{"compound": "InSe (0001) (P6̄m2)/orthorhombic Sr₂Ge (100)", "method": "r²SCAN+rVV10", "work of separation [J/m²]": 0.582, "shortest distance across [Å]": 3.08, "interface dipole [eV]": 2.00}